{"compound": "an O vacancy near the interface of amorphous Al2O3 on amorphous InGaZnO4", "system": "1.4 Å into the amorphous Al2O3 from interface 2, total charge 0, reaction: the O vacancy + H2 → 2 H on its cations", "method": "r²SCAN + harmonic transition-state theory", "remark": "one path at one site in one model; only H's modes are counted; no tunnelling; not checked against measurements", "kinetic isotope effect on the forward rate, hydrogen over deuterium (at 125 °C)": 2.9, "kinetic isotope effect on the forward rate, hydrogen over deuterium (at 400 °C)": 2.3, "kinetic isotope effect on the reverse rate, hydrogen over deuterium (at 125 °C)": 1.9, "kinetic isotope effect on the reverse rate, hydrogen over deuterium (at 400 °C)": 1.6}